Cs2VOF4·H2O (No. 15) by r2SCAN+U → ⟨q_Bader⟩(Cs) 0.92 e, ⟨q_Bader⟩(V) 2.24 e, ⟨q_Bader⟩(O) -1.12 e, ⟨q_Bader⟩(H) 0.64 e, ⟨q_Bader⟩(F) -0.78 e